- Al(C₂H₅)Cl₂ on the (001) face of Al/Cu-terminated η2-CuAl in the b < c < a setting: rev-vdW-DF2 (remark: this method missed its lab check on binding energies) free energy of adsorption with harmonic vibrational contributions at 200 °C and 10 Pa -0.77 eV, free energy of adsorption with harmonic vibrational contributions at 300 °C and 10 Pa -0.49 eV, free energy of adsorption with harmonic vibrational contributions at 400 °C and 10 Pa -0.22 eV
- Si₃H₈(ads) → SiH₃SiH₂SiH₂(ads) + H(ads) on MoSi₂(112) (tetragonal, Si termination, I precoverage 5.6 nm⁻²), 1.24 nm² cell: r²SCAN+rVV10//rev-vdW-DF2 (remark: not checked against measurements; the surface itself rearranges; the layer rearranges into a higher form than its reference, and a lower one may exist; the search may have missed a lower arrangement of the layer) reaction energy at infinite separation of the adsorbed species -0.13 eV
- one-third dissociated H₂S monolayer on zinc-blende ZnS(110) (one molecule per surface Zn, fragments SH and H), band of the scissor of SH2 bonded to Zn (2 modes per cell) at the reacting site after the step S-H* + HfCl4 → S-HfCl3* + HCl, 1.2 nm² cell: GGA-PBEsol (remark: not checked against measurements; the product may have lower forms) IR intensity per cell with the field normal to the surface 1.7 km/mol
- CuAu-type In₀.₅Ga₀.₅As, Ru_Ga, net spin 0 μB at charge +1 and 1 μB at charge 0: HISS + one-dimensional multiphonon theory with HSE06 coupling (remark: such values missed their lab check badly, and real capture can be far faster) direct multiphonon-emission cross section for valence-band hole capture at 300 K, q = 0 9.2e-15 cm²
- amorphous ternary oxide containing indium and gallium in a mole ratio of 1 to 2, In atom (with a share of the trapped electrons; neighbours O at 2.12, 2.14, 2.20 and 2.27 Å; nearest metal In at 2.78 Å; 6.19 Å from the defect) at interstitial H (charge -1; as a hydroxyl; nearest metals Ga at 2.3 Å, Ga at 2.5 Å, Ga at 2.5 Å, Ga at 2.6 Å and In at 3.0 Å): LAK ΔSCF on r²SCAN geometries (remark: not checked against measurements; a learned potential made the glass; metals trap two of the electrons, and in HSE06 such forms are almost never as stable as charge +1; includes a lasting rearrangement of the glass; without the cell's charged background, about 0.2 eV higher per unit of positive charge) core-electron binding energy shift ΔCEBE of In 3d from the In mean in the defect-free film -0.60 eV
- baddeleyite-type hafnia, Cuᵢ–La_Hf, charge -1, spin 1/2, about C1 symmetry, nucleus: Hf with 7 O at 2.08 to 2.25 Å and 1 Cu at 2.59 Å, 2.59 Å from the atom with the most spin: DD-PBE0 on HSE06 geometries (remark: this charge is never the stable one) net spin within the atom's Voronoi cell 0.123 electrons
- Si2CN4 (Aea2), Be on Si's site: r²SCAN (remark: this charge state isn't settled) minimum Be–N interatomic distance in charge state +2 1.56 Å, off-center distance of the Be dopant, charge state +2 0.84 Å
- gallium(III) arsenide (GaAs), Ag_Ga, charge -1, spin 1/2, about C1 symmetry, nucleus: As with 3 Ga at 2.40 to 2.43 Å and 1 Ag at 2.51 Å, 4.09 Å from the atom with the most spin: HSE (remark: sensitive to the k-mesh; the isotropic part lacks core polarization; in a test radical the isotropic part was over 25% off the all-electron value) arsenic-75 hyperfine tensor eigenvalue with the smallest absolute value 2.24 MHz, ⁷⁵As principal hyperfine coupling constant of intermediate magnitude 3.81 MHz, largest-magnitude principal value of the ⁷⁵As hyperfine tensor 63.4 MHz
- 4H-silicon carbide, vanadium substitutional on Si complexed with a Cl substitutional on C, 4H polytype, charge +2, spin 1, on the quasi-cubic site of C and the quasi-cubic site of Si, about C3v symmetry, nucleus: C with 3 Si at 1.84 to 1.85 Å and 1 V at 1.98 Å, 1.98 Å from the atom with the most spin, mean of 3 alike: DD-PBE0 on HSE06 geometries isotropic HFCC for ¹³C -9.85 MHz, dipolar part of the ¹³C hyperfine interaction, (A∥ − A_iso)/2 1.71 MHz, net spin within the atom's Voronoi cell 0.008 electrons
- Si2H6 adsorbed on bare Pd(111), coverage 0.95 per nm², reacted: split into 2 × SiH (on Pd) and 4 × H (on Pd), 4 Si-H and 1 Si-Si bonds opened: rev-vdW-DF2 shortest bond from adsorbate Si to surface Pd 2.24 Å
- amorphous ternary oxide containing gallium and zinc in a mole ratio of 2 to 1, O atom (bonded to 1 Ga and 3 Zn; 3.72 Å from the defect) at interstitial H (charge -1; as H on metal; nearest metals Ga at 1.6 Å, Zn at 1.8 Å, Ga at 3.0 Å, Ga at 3.1 Å and Ga at 3.2 Å): HSE06 on r²SCAN geometries (remark: such values missed their lab check; a learned potential made the glass; usually not the lowest form at this charge; includes a lasting rearrangement of the glass; the sign means little, as η is near 1) C_Q(¹⁷O) -3.32 MHz
- rutile titania (P4₂/mnm, #136), Hᵢ–Hᵢ, charge 0, spin 1, about C1 symmetry, nucleus: Ti with 6 O at 1.99 to 2.04 Å, 7.49 Å from the atom with the most spin: DD-PBE0 on HSE06 geometries net spin within the atom's Voronoi cell 0.583 electrons